Simulation summary

Formula; Space group; Functional; Remark; Result
Sr3GaP3; Pnma; r²SCAN+rVV10; -; "energy above hull 24 meV/atom; cohesive energy 3.96 eV/atom; density 3.88 g/cm³"
Sc4Bi3; I-43d; DFT-r2SCAN; -; mean spins with what they induce (Sc) 0.75 μB
tetragonal SrNiS2; #129; DFT-HSE06; -; calculated band gap 0.27 eV
cubic Yb3Ni6Si2; #229; DFT-r2SCAN; metallic, and in good metals electrons carry most of the heat; "bulk over shear modulus 1.67; longitudinal sound speed 4.64 km/s; transverse sound speed 2.68 km/s; mean sound speed 2.97 km/s; Debye temperature 360 K; minimum lattice thermal conductivity 0.92 W/(m K)"
orthorhombic La2Pd6Si; #71; DFT-r2SCAN; -; "field gradient Vzz (La) 0.74 ×10²¹ V/m²; field gradient's asymmetry (La) 0.64; quadrupole coupling size (La) 3.69 MHz; highest NQR line (La) 0.756 MHz; field gradient Vzz (Si) 0.95 ×10²¹ V/m²; field gradient's asymmetry (Si) 0.15"
tetragonal RbBS2O8; #130; DFT-r2SCAN; -; volume 13.5 Å³ per atom
cubic K2FeIrO6; #225; r²SCAN+U; -; "wavelength (dip in reflectance) 620 nm; reflectance (dip in reflectance) 29 %"
monoclinic Tl2BaTiF8; #10; r²SCAN shifted to the HSE06 gap; -; "onset of direct absorption at 1 per μm 4.27 eV; calculated onset above band gap 0.22 eV; onset of direct absorption at 10 per μm 4.56 eV; direct absorption at 589 nm 0.00 per μm; efficiency of an ideal solar cell 0.5 μm thick by direct absorption 0.0 %"
monoclinic SbNSe; #14; r²SCAN+rVV10; -; "electron mass within layers 0.51 m_e; electron density of states mass 1.6 m_e; effective density of conduction states at 300 K 4.9e+19 per cm³; distance to the next conduction band 0.13 eV; hole mass 0.54 m_e; hole mass within layers 0.36 m_e"
Rb4AuO; Cmcm; r²SCAN+rVV10; -; calculated band gap 0.00 eV
monoclinic Rb2U2O7 (rubidium diuranate); #14; r²SCAN shifted to the HSE06 gap + spin-orbit coupling; -; "refractive index at 589 nm (along b) 1.93; refractive index at 589 nm (nearly perpendicular to the bc plane) 1.96; refractive index at 589 nm (at 5° from c) 1.98"
cubic Fr2NaIrF6; #225; DFT-r2SCAN; -; "field gradient Vzz (Fr) 0.00 ×10²¹ V/m²; field gradient Vzz (Na) 0.00 ×10²¹ V/m²; field gradient Vzz (Ir) 0.00 ×10²¹ V/m²; field gradient Vzz (F) 15.8 ×10²¹ V/m²; field gradient's asymmetry (F) 0.00"
TlNpCl5; C2/c; r²SCAN+U; -; net moment 0.00 μB per atom
orthorhombic Ca2VO4; #55; r²SCAN+U; -; "hole mass (along c) 1.1 m_e; hole mass (along a) 4.7 m_e"
Ta2C; Pnnm; DFT-r2SCAN; -; states at the Fermi level 0.23 per eV per atom
MgAg5; Cmmm; DFT-r2SCAN; -; "width of hyperbolic range 0.00 eV; mean interband ε2 from 800 to 2500 nm 12"